Simulation summary

[ωB97M-V/SMD//B3LYP-D4] the aqueous oxidation of the Ge-Ge bond of GeH2(GeH3)-GeH3 (a cluster model of germanium) by H2O2, 1 further explicit water, etchant at 1 mol/L, one-step oxidation (remark: this method missed its lab check; the change with temperature is unreliable; ωB97M-V's barriers for Ge and SiGe are far above those from measured etch rates): Δ‡G at 80 °C (greatest increase from the reactants or any preceding local minimum) = 190.6 kJ mol⁻¹, log10 of the reaction rate per bond in 1/s from the Eyring equation at 80 °C with 1 M etchant = -15.3
[ωB97M-V/SMD//B3LYP-D4] aqueous cleavage of the Si-O bond of Si(OH)3-OC(O)CH3 (a cluster model of deposited SiO2) by F⁻, associative attack at 1 molar etchant, with 3 more water molecules included explicitly (remark: this method missed its lab check; the change with temperature is unreliable): Δ‡G at 80 °C (greatest increase from the reactants or any preceding local minimum) = 38.1 kJ mol⁻¹, log10 of the reaction rate per bond in 1/s from the Eyring equation at 80 °C with 1 M etchant = 7.2